compound  system  theory  remark  isotropic component of the ¹⁷⁷Hf hyperfine tensor [MHz]  ¹⁷⁷Hf dipolar HFC A_dip (A∥ = A_iso + 2A_dip) [MHz]
ferroelectric orthorhombic hafnium dioxide  F_O-V_O pair, charge 0, spin 1/2, on the O site with 3 Hf at a mean 2.10 Å and the O site with 4 Hf at a mean 2.18 Å, about C1 symmetry, nucleus: Hf with 7 O at 2.04 to 2.27 Å, 3.49 Å from the atom with the most spin  PBEsol on HSE06 geometries  hardly checked against measurements for such a metal; the electron may be partly the host's own; the orbital term is left out, and may be large; the isotropic part lacks core polarization  10.0  0.46